monoclinic hafnium oxide (P2$_1$/c), $\mathrm{Sr_{Hf}}$–$\mathrm{S_{O}}$, charge +1, spin 1/2, on the O site with 3 Hf at a mean 2.08 Å, about C1 symmetry, nucleus: Hf with 7 O at 2.09 to 2.25 Å and 1 S at 2.57 Å, 2.57 Å from the atom with the most spin | HSE06 (remark: this charge is never the stable one) | net spin on the atom (in its Voronoi cell): 0.002 electrons | net d spin on the atom (in its PAW sphere): 0.001 electrons
the reaction Ru(Me-amd)(CO)* → Ru(CO)* + Me-amd* on Ru(10-15) precovered with 11.8 O per nm², 1.35 nm² cell, Me-amd: N,N'-dimethylacetamidinate | harmonic transition-state theory on optB88-vdW//rev-vdW-DF2 (remark: the same calculation in rev-vdW-DF2 missed its lab check on clean surfaces' barriers; the layer rearranges into a higher form than its reference, and a lower one may exist; the saddle has no imaginary mode on a rigid slab; the search may have missed a lower arrangement of the layer; DFT didn't follow the whole path) | log10 of the backward rate constant in s⁻¹ (300 °C, per site at unit coverages): -10.2
reaction Rh(acac)3(g) + 9 N2H4(g) → Rh(s) + 6 CO(g) + 21/2 H2(g) + 9 N2(g) + 9 CH4(g), acac: acetylacetonate | r2SCAN+rVV10//rev-vdW-DF2 (remark: this method missed its lab check, putting depositions too far uphill) | electronic reaction energy: -0.76 eV | reaction free energy with each gas at 1 bar (200 °C): -20.90 eV | reaction free energy with each gas at 1 bar (300 °C): -24.26 eV | reaction free energy with each gas at 1 bar (400 °C): -27.64 eV
α-cristobalite SiO2(101) with 4.9 single silanols per nm², band of the Si-O stretch of OH bonded to Si (mixed with the motion of the slab's own bonds; bend of OH bonded to Si; the higher in wavenumber of 2 such; 6 modes per cell) at the reacting site after the step Zr-O-H* + HfCl4 → Zr-O-HfCl3* + HCl (earlier: ZrCl4 binds at O-H and loses Cl as HCl, then H2O replaces the grafted group's Cl with OH, releasing HCl (three times)), 1.6 nm² cell | rev-vdW-DF2 (remark: the product may have lower forms) | mean length of the stretching bonds: 1.632 Å
hydroxylated (0001) surface of hexagonal La$_2$O$_3$ with 10.0 OH groups per nm², reaction O-H* + La(iPrCp)3 → O-La(iPrCp)2* + iPrCpH (first ligand exchange), surface supercell of 1.20 nm² | transition-state theory on r2SCAN+rVV10 (remark: this method missed its lab check on barriers; a higher saddle may lie on the way; crowded by its periodic images; the products lie above the transition state) | log10 of the rate constant of crossing the barrier in s⁻¹ (from the adsorbed state, 100 °C): 4.1 | log10 of the rate constant of crossing the barrier in s⁻¹ (from the adsorbed state, 200 °C): 5.9 | log10 of the rate constant of crossing the barrier in s⁻¹ (from the adsorbed state, 300 °C): 7.1 | log10 of the rate constant of crossing the barrier in s⁻¹ (from the adsorbed state, 400 °C): 7.9
hydroxylated Al$_2$O$_3$(0001) of the α phase, with 15.3 bridging OH groups per nm², reaction O-H* + Al(acac)3 → O-Al(acac)2* + Hacac (first ligand exchange), simulation cell of area 1.37 nm² | r2SCAN+rVV10 (remark: not checked against measurements; other bonds change too) | reaction energy (from the separated reactants to the separated products): 0.03 eV | reaction energy (from the separated reactants to the adsorbed products, before desorption): -0.58 eV | desorption energy of the gaseous product: 0.60 eV
cubic aluminum antimonide, antimony vacancies, q = +1, no scattering by free electrons or holes | PBEsol (partly with r2SCAN force constants) + T-matrix and Boltzmann transport (remark: the same calculation in r2SCAN missed its lab check on dopants that give free carriers; the defect's scattering is probably a little low; a lower structure may have been missed; this charge state may not be the stable one; rough, as an atom is too loosely held to be harmonic) | threshold defect concentration (lowering the lattice thermal conductivity at 300 K by 10%): 1.2e+18 cm⁻³ | threshold defect concentration (lowering the lattice thermal conductivity at 300 K by 50%): 2e+19 cm⁻³
wurtzite gallium nitride (P6$_3$mc), Mo hopping between interstitial positions, path: the lowest for long-range travel within one plane, charge +3 | r2SCAN (remark: a change of spin could lower the barrier; the supercell may bias an open shell's anisotropy; not checked against measurements) | slope of the migration barrier with tensile biaxial strain in the (001) plane: -9 meV/% | slope of the migration barrier with tensile strain under uniaxial stress along [100] (minimum over orientations): -9 meV/% | slope of the migration barrier with tensile strain under uniaxial stress along [100] (maximum over orientations): 0 meV/%
the reaction SiH4* + F* → SiH3* + HF* on Mo(321) precovered with 10.8 F per nm², 1.11 nm² cell | harmonic transition-state theory on rev-vdW-DF2 (remark: this method missed its lab check on clean surfaces' barriers; the layer rearranges into a higher form than its reference, and a lower one may exist; an adsorbed state may be short-lived; it may split as it lands) | log10 of the forward rate constant in s⁻¹ (200 °C, per site at unit coverages): -1.6 | log10 of the forward rate constant in s⁻¹ (300 °C, per site at unit coverages): 1.1 | log10 of the forward rate constant in s⁻¹ (400 °C, per site at unit coverages): 3.0
hydrogenated amorphous SiC with 42 atomic percent hydrogen (simulated as Si$_{40}$C$_{44}$H$_{60}$), reaction Si-C + CH3OH → Si-OCH3 + H-C of one molecule with one Si-C bond, representative site with a 1.89 Å Si–C bond, target Si bound to 4 C, leaving C bound to 2 H and 2 Si inclined at 105°, 107° and 115° to the bond, pristine site without the molecule | r2SCAN+rVV10 (remark: the glass is a bond-switching model) | Bader charge of the attacked Si: 2.75 e | Bader charge of the leaving C: -1.40 e
pristine (001) surface of β-Mo$_2$N, ordered monolayer of the carboxylic acid C7H6O2 (R-COOH → RCOO* + ½ H2, R = phenyl), molecular coverage 3.69 nm⁻², 2 per periodic cell | r2SCAN+rVV10 on rev-vdW-DF2 geometries (remark: this kind of calculation missed its lab check; r2SCAN+rVV10's magnetism here may be an artefact; such changes were mostly too negative) | change in work function on coating: -0.92 eV
a-InGaZnO$_4$ (6.9 OH/nm²), C atom (in C4H11O3Si; bonded to 3 H and C; one of 2 alike) of the adsorbed product of the step O-Si(OEt)3* + H2O → O-Si(OH)(OEt)2* + EtOH (earlier: Si(OEt)4 binds at O-H and loses OEt as EtOH), surface coverage 0.86 nm⁻² | PBEsol ΔSCF on r2SCAN+rVV10 geometries (remark: not checked against measurements; one small patch, and a learned potential made the glass; the surface is metastable, as it has a lower form; the product may have lower forms) | core-level C 1s binding-energy shift (relative to C bonded to 3 H and C in gaseous Si(OEt)4): -1.37 eV
wurtzite InN (P63mc), Ag on In's site, with chemical potentials relative to the elements of -0.19 eV for Ag and 0 eV for In | r2SCAN with HSE06 band edges (remark: an unsure finite-size correction; not checked against measurements) | formation energy with Fermi level at valence band top (charge +2): 4.08 eV | formation energy with Fermi level at valence band top (charge +1): 4.18 eV | formation energy with Fermi level in mid gap: 4.52 eV
bare W(110), C atom (in C5H5Co; bonded to H, 2 C and Co; one of 5 alike) of the adsorbed product of the step CoCp2 → Co(C5H5)* + C5H5*, coverage 0.88 per nm² | r2SCAN ΔSCF on r2SCAN+rVV10 geometries (remark: not checked against measurements; the product may have lower forms) | core-level C 1s binding-energy shift (relative to C bonded to 4 H in gaseous CH4, after adding the adsorbate-free surface's work function): -1.45 eV | initial-state part of the C 1s shift (relative to C bonded to 4 H in gaseous CH4, after adding the adsorbate-free surface's work function): 2.31 eV | final-state (screening) part of the C 1s shift (relative to C bonded to 4 H in gaseous CH4, after adding the adsorbate-free surface's work function): -3.76 eV
gaseous Ru(MeCp), name: (methylcyclopentadienyl)ruthenium | binary-encounter-Bethe (BEB) theory on G0W0 levels//ωB97X-D3(BJ) (remark: not checked against measurements) | electron-impact ionization rate coefficient (Maxwellian electrons, kT = 2 eV): 3.3e-15 m³/s | electron-impact ionization rate coefficient (Maxwellian electrons, kT = 3 eV): 1.4e-14 m³/s | electron-impact ionization rate coefficient (Maxwellian electrons, kT = 5 eV): 5.9e-14 m³/s | electron-impact ionization rate coefficient (Maxwellian electrons, kT = 10 eV): 2.2e-13 m³/s